DFT results

hexagonal Re$_{7}$Pt in P$\bar{6}$m2, hexagonal by DFT (r2SCAN) → average volume per atom 14.7 Å^3/atom
orthorhombic CdZnO$_{2}$ in Pmc2$_{1}$, orthorhombic by r2SCAN, an upper bound → polar well depth 18.3 meV atom⁻¹, polarisation reversal barrier 18.3 meV atom⁻¹
Cu2ZnBeTe4 in I-42m, spin-orbit: if heavy by Ziman's formula (on r2SCAN's electron-phonon coupling, with PBEsol's spin-orbit correction) → phonon-limited TCR at 300 K (r2SCAN, including any SOC correction) 0.357 % per K
orthorhombic YCoC in Pmmm, orthorhombic by DFT (r2SCAN) → heat of formation -0.35 eV per atom
orthorhombic MgTiSb2O8 in Cmmm by DD-r2SCANH with spin-orbit coupling → calculated E$_{gap}$ 4.43 eV
monoclinic V$_{3}$W$_{6}$Mo$_{2}$ in C2/m, monoclinic, (40$\bar{1}$) face by DFT (r2SCAN) → surface energy 3.59 J/m2
cubic PdSnS in P2$_{1}$3, cubic by r2SCAN+rVV10 → average volume per atom 19.3 Å^3/atom
trigonal SnNb$_{6}$Se$_{8}$ in P$\bar{3}$, trigonal by r2SCAN, from the Fermi surface → average unscreened plasma frequency 1.88 eV
Hg2GeS2 in P-4m2 by r2SCAN+rVV10 → calculated E$_{gap}$ 0.18 eV
trigonal Pr$_{3}$HfAs$_{2}$F$_{7}$ in P$\bar{3}$, trigonal by a learned potential, harmonic, on a structure that the potential relaxed and DFT didn't → wavenumber of the lowest-lying q = 0 optical phonon computed with an ML potential (negative for an unstable mode) 27 cm⁻¹, highest zone-centre mode wavenumber from an ML force field neglecting LO/TO splitting 472 cm⁻¹, minimum phonon frequency over cell-doubling q-points with a machine-learned interatomic potential (negative values denote imaginary frequencies) 14 cm⁻¹, largest imaginary phonon frequency from a machine-learning potential (given as negative, 0 if none) 0 cm⁻¹, highest phonon frequency from a machine-learned interatomic potential 477 cm⁻¹, average vibrational frequency calculated with a machine-learned force field 221 cm⁻¹
hexagonal Zr$_{2}$TiO$_{3}$ in P$\bar{6}$2m, hexagonal by r2SCAN+U → G-modulus 123 GPa, elastic modulus (E) 303 GPa
orthorhombic CsDySb$_{2}$Te$_{5}$ in Pnma, orthorhombic, temperature: 300 by DFT (r2SCAN) → c-axis lattice thermal conductivity at 300 K from the Boltzmann transport equation with r2SCAN 0.24 W m-1 K-1
rhombohedral NaTa$_{3}$Ir$_{3}$CuSnGeSb$_{2}$ in R3m, rhombohedral, (0001) face by DFT (r2SCAN) (remark: may be polar) → surface energy 0.65 J/m2
Ca3Ti4N7 in C2/m by DFT (r2SCAN) → calculated E$_{gap}$ 0.00 eV
triclinic Ti$_{3}$O$_{4}$(TeO$_{3}$)$_{2}$ in P$\bar{1}$, triclinic by hybrid DFT (HSE06) → net magnetic moment μ 0.00 μB per atom
wurtzite BeTe in P63mc, temperature: 300, bands: hse06, carriers: holes, doping: 19 by derived from HSE06 and from r2SCAN's bands fitted to HSE06's (with spin-orbit coupling) → calculated band gap with SOC 2.60 eV; vs experiment: BeTe (F-43m): band gap 2.8 eV (indirect)